[LC-ωPBE-D3(BJ)/SMD//B3LYP-D4] the aqueous cleavage of the Ge-Si bond of Ge(OSiH3)2(SiH3)-SiH3 (a cluster model of SiGe under its native oxide) by HF, 3 further explicit waters, etchant at 1 mol/L, associative path (remark: this method missed its lab check; ωB97M-V's barriers for Ge and SiGe are far above those from measured etch rates): effective activation Gibbs energy at 25 °C (maximum rise above the lowest preceding minimum, reactants included) = 163.3 kJ/mol, decadic logarithm of the Eyring–Polanyi rate per bond in s⁻¹ at 25 °C with etchant at 1 mol dm⁻³ = -15.8